{"compound": "InGaZnO₄", "space_group": "P2/m", "system": "chromium-on-gallium substitution, Ga and Zn ordered in rows, charge 0, spin 3/2, about Cs symmetry, nucleus: O with 1 Ga at 1.86 Å, 1 Cr at 1.94 Å and 1 Zn at 2.01 Å, 1.94 Å from the atom with the most spin, mean of 2 alike", "method": "r²SCAN on HSE06 geometries", "remark": "in a test radical the isotropic part was over 25% off the all-electron value", "¹⁷O isotropic hyperfine coupling constant [MHz]": -9.62, "¹⁷O axial hyperfine parameter b with A∥ = a + 2b [MHz]": 2.12}
{"compound": "α-cristobalite SiO₂(101) with 4.9 Q3 silanols per nm²", "system": "etch step (*O)3Si(OH) + COF2(g) → (*O)3SiF + COF(OH)(g) (COF2 replacing OH), surface unit cell of 1.63 nm²", "method": "rev-vdW-DF2//r²SCAN+rVV10", "remark": "not checked against measurements", "ΔE_ads before reaction (negative if bound) [eV]": -0.35, "energy of reaction between the separated reactants and the separated products [eV]": -0.69, "reaction energy to the adsorbed products, referenced to the separated reactants, excluding desorption [eV]": -1.38, "desorption energy of the volatile product [eV]": 0.69}